First-principles data

rev-vdW-DF2 predicts that the reaction Hf(MeCp)2(CH3)* → Hf(MeCp)2* + CH3* on Si-terminated HfSi(210) (axes b < c < a) (remark: this method missed its lab check) has an E$_{a}$ from the adsorbed reactant of 0.98 eV.